DFT results

formula & case & theory & remark & QTAIM charge of the attacked Ca center [e] & net Bader charge on the departing O [e] & net atomic charge of the molecule's F from Bader analysis [e] & Bader charge q(H) of the transferred atom [e] \\
\hline
amorphous CaMgSi2O6 & reaction Ca-O + HF → Ca-F + H-O of one molecule with one Ca-O bond, at one 2.43 Å bond picked as typical, with the attacked Ca bonded to 7 O, and the leaving O to 1 Si and 3 Ca at angles of 105°, 110° and 117° to the bond, at the transition state & r2SCAN+rVV10 & a learned potential made the glass; other bonds change too & 1.63 & -1.60 & -0.80 & 0.74 \\